Simulation summary

tetragonal PtGa2 (I4/mmm), zinc on the gallium site, under -0.8% of biaxial strain in the (001) plane, 25% Zn by AM05 → near-Fermi-level density of states (DOS, window half-width ≈ 0.4 eV) 0.356 states/eV per atom
tetragonal Sc2PCl3 (P4/mmm) by r2SCAN (remark: doubtful) → near-Fermi-level density of states (DOS, window half-width ≈ 0.4 eV) 0.256 states/eV per atom
cubic Cr2VO4 (Fd-3m) by TPSS → near-Fermi-level density of states (DOS, window half-width ≈ 0.4 eV) 0.446 states/eV per atom, spin polarisation near the Fermi level 44.80 %, highest spin magnetic moment among all atomic sites 3.004 μB
Zr2Ag (I4/mmm) by PBE (remark: doubtful: the k-mesh, or the interpolation on it, may be too coarse) → near-Fermi-level density of states (DOS, window half-width ≈ 0.4 eV) 0.711 states/eV per atom